First-principles data

H-covered Ag(111) at a coverage of 10.4 H atoms/nm², starting from the clean surface, reaction 1/2 H2(g) → H(surface), 0.86 nm^2 surface supercell by rev-vdW-DF2//r²SCAN+rVV10 (remark: r2SCAN+rVV10 missed its lab check) => mean reaction energy (from zero up to this coverage) 0.19 eV, mean reaction energy (from 7.0 per nm² up to this coverage) 0.24 eV
silicon (100) surface, initially bare with p(2×2) buckled dimers, after adsorption of 5.1 × 10¹⁴ HBr molecules/cm², reaction HBr(g) → HBr(surface, split or whole), 1.18 nm^2 surface supercell by HSE06//r²SCAN+rVV10 (remark: r2SCAN+rVV10 missed its lab check on metals; a rebuilt layer, which a real surface needn't reach) => mean reaction energy (from 3.4 per nm² up to this coverage) -0.63 eV